TlMgSm (space group P-62m), n-type conduction by HSE06 => peak τ-scaled power factor σS²/τ at room temperature 2.3 ×10¹⁰ W/(m K² s), peak τ-scaled power factor σS²/τ at 600 K 8.5 ×10¹⁰ W/(m K² s), peak τ-scaled power factor σS²/τ at 900 K 15 ×10¹⁰ W/(m K² s)
ZrCaGe2O7 (space group C2) by r2SCAN => peak center of the strongest Raman line 532 cm-1, percentage of the total Raman spectral area in the strongest line 15, Raman efficiency of the strongest peak 47 ×10⁻⁹ per cm per sr, spectrally integrated Raman efficiency (all bands) 320 ×10⁻⁹ per cm per sr, average electronic permittivity εel 3.42
CuSrO2 (space group Cmcm), absolute temperature 600 K by r2SCAN => lattice thermal conductivity 3.7 W/mK, κL (isotopically pure) 3.7 W/mK, lattice thermal conductivity including grain-boundary scattering (100 nm grains) 2.9 W/mK, lattice contribution to the thermal diffusivity 1.3 mm²/s, isochoric heat capacity Cv 2.77 MJ/(m³ K), heat-capacity-weighted anharmonic phonon linewidth as a percentage of frequency 5.2
ordered Cd0.75Zn0.25O (space group Pmn2_1), n-type conduction by HSE06 + SOC => absolute Seebeck coefficient S(T = 300 K) at doping level N = 1e+18 cm⁻³ -275 uV/K, absolute Seebeck coefficient S(T = 300 K) at doping level N = 1e+19 cm⁻³ -109 uV/K, absolute Seebeck coefficient S(T = 300 K) at doping level N = 1e+20 cm⁻³ -30 uV/K
Co3Rb2S4 (space group Ibam) by HSE06 => high-frequency dielectric constant ε∞ 4.88, optical refractive index 2.21, linear birefringence 0.352, reflectance in the transparent region below the gap 0.142, optical polarizability 27.6 Å³ per formula unit
vanadium monotelluride (space group P4/nmm) by r2SCAN+U+rVV10 and PBEsol+U => static k value 14.6
CdHg2MgS4 (space group I-42m) by r2SCAN+rVV10 and r2SCAN (remark: signs depend on the cell's orientation) => piezoelectric tensor component e14 0.60 C/m2, piezoelectric tensor component e36 0.45 C/m2
Sn3GeO8 (space group Immm) by r2SCAN => percent a-axis strain at 1% volumetric strain 0.17, axial strain εb (%) at a volume strain of 1% 0.41, axial strain εc (%) at a volume strain of 1% 0.42
ScZn2SbO6 (space group R3) by r2SCAN (remark: signs depend on the cell's orientation) => piezoelectric strain constant d11 -1.1 pC/N, piezoelectric strain constant d14 -1.0 pC/N, piezoelectric strain constant d15 -5.7 pC/N, piezoelectric strain constant d22 0.4 pC/N, piezoelectric strain constant d31 -2.7 pC/N, piezoelectric strain constant d33 1.4 pC/N
AlZn2CuSe4 (space group I-42m) by r2SCAN => highest electromechanical coupling k² in the thickness-shear mode 0.1 %, highest e31,f under substrate clamping 0.05 C/m2, maximum energy harvesting figure of merit 0 GPa
GdKS2 (space group R-3m), absolute temperature 300 K by r2SCAN+rVV10 => lattice thermal conductivity 5.0 W/mK, κL (isotopically pure) 5.1 W/mK, lattice thermal conductivity including grain-boundary scattering (100 nm grains) 3.5 W/mK, lattice contribution to the thermal diffusivity 3.3 mm²/s, isochoric heat capacity Cv 1.49 MJ/(m³ K), heat-capacity-weighted anharmonic phonon linewidth as a percentage of frequency 1.4
Tl4CdI6 (space group P4/mnc) by r2SCAN+rVV10 => calculated min. direct gap (incl. SOC) 1.94 eV; vs experiment: band gap 2.8 eV (direct)
ScKRb2F6 (space group P2_1/c) by r2SCAN => mean Rb on-site force constant 33 N/m, mean K on-site force constant 66 N/m, mean Sc on-site force constant 333 N/m, mean F on-site force constant 84 N/m
CuSe2Br (space group P2_1/c), absolute temperature 300 K by r2SCAN+rVV10 => third-order force as a percentage of the second-order force for classical thermal displacements 23, Γ_4ph as a percentage of Γ_total for heat-carrying phonons 14, coherences' conductivity κC as a percentage of total lattice thermal conductivity 8
pseudocubic Si3P4 (space group P-43m), mobile holes (h⁺) by HSE06 + SOC => absolute Seebeck coefficient S(T = 300 K) at doping level N = 1e+18 cm⁻³ 630 uV/K, absolute Seebeck coefficient S(T = 300 K) at doping level N = 1e+19 cm⁻³ 433 uV/K, absolute Seebeck coefficient S(T = 300 K) at doping level N = 1e+20 cm⁻³ 248 uV/K, absolute Seebeck coefficient S(T = 300 K) at doping level N = 1e+21 cm⁻³ 85 uV/K
Ca2Ba2P2O (space group I4/mmm), absolute temperature 600 K by r2SCAN+rVV10 => 50% quantile of the κL-weighted phonon frequency distribution for a 100 nm grain size 60 cm-1, 90% quantile of the κL-weighted phonon frequency distribution for a 100 nm grain size 276 cm-1
AlTa3P6O24 (space group R3) by r2SCAN => single-axis rms displacement u_rms (Al, 0 K) 0.044 Å, single-axis rms displacement u_rms (Ta, 0 K) 0.027 Å, single-axis rms displacement u_rms (P, 0 K) 0.039 Å, single-axis rms displacement u_rms (O, 0 K) 0.061 Å
BiYO4 (space group P2_1/c), absolute temperature 600 K by r2SCAN => intragrain lattice thermal conductivity along a for a grain size of 100 nm 1.2 W/mK, intragranular κ_lat along the b axis (grain size 100 nm) 1.5 W/mK, lattice contribution to the thermal conductivity along c within one grain of size 100 nm 1.6 W/mK
catamarcaite (Cu6GeWS8) by r2SCAN => r.m.s. amplitude of thermal vibration of Cu along the c-axis at T = 298 K 0.112 Å, root-mean-square displacement of copper perpendicular to the c axis at 298 K 0.116 Å, r.m.s. amplitude of thermal vibration of Ge along the c-axis at T = 298 K 0.081 Å, root-mean-square displacement of germanium perpendicular to the c axis at 298 K 0.086 Å, r.m.s. amplitude of thermal vibration of W along the c-axis at T = 298 K 0.078 Å, root-mean-square displacement of tungsten perpendicular to the c axis at 298 K 0.082 Å
BiYCaSe4 (space group P2/m), absolute temperature 300 K by r2SCAN+rVV10 => median group velocity of heat-carrying phonons along the direction of highest thermal conductivity 1.4 km/s, median relaxation time τ of the heat carriers in the direction of maximum thermal conductivity 13 ps
ErTlS2 (space group R-3m) by r2SCAN and r2SCAN+rVV10 => high-frequency dielectric constant ε∞ 6.69, ε0 − ε∞ 15.3, optical refractive index 2.59, linear birefringence 0.131, reflectance in the transparent region below the gap 0.196, optical polarizability 15.7 Å³ per formula unit
SiAsS (space group P-1), at 600 K by r2SCAN+rVV10 => 50% quantile of the κL-weighted phonon frequency distribution for a 100 nm grain size 65 cm-1, 90% quantile of the κL-weighted phonon frequency distribution for a 100 nm grain size 181 cm-1
MgB2C2 (space group Cmce), n-type conduction by HSE06 + SOC => peak τ-scaled power factor σS²/τ at room temperature 24 ×10¹⁰ W/(m K² s), peak τ-scaled power factor σS²/τ at 600 K 61 ×10¹⁰ W/(m K² s), peak τ-scaled power factor σS²/τ at 900 K 98 ×10¹⁰ W/(m K² s)
LiMgAlH6 (space group P321), at 600 K by r2SCAN => third-order force as a percentage of the second-order force for classical thermal displacements 28, Γ_4ph as a percentage of Γ_total for heat-carrying phonons 10, coherences' conductivity κC as a percentage of total lattice thermal conductivity 16